Computed values

Q: What does HSE06 hybrid DFT give for interstitial H near the SiO2/Ge(001) interface (depth of 2.4 Å in amorphous SiO2 from interface 2, 1 O neighbor(s) in charge state +1, 1 H neighbor(s) in charge state -1) (remark: one site in one model; the defect moves or rebonds away from this site; this method missed its lab check)?
A: The isotropic 73Ge hyperfine splitting constant of the atom bearing the most spin density, in the 0 charge state is -200.1 MHz.